Pb2ZnO3 (Cmc21) / HSE / calculated E_g 3.61 eV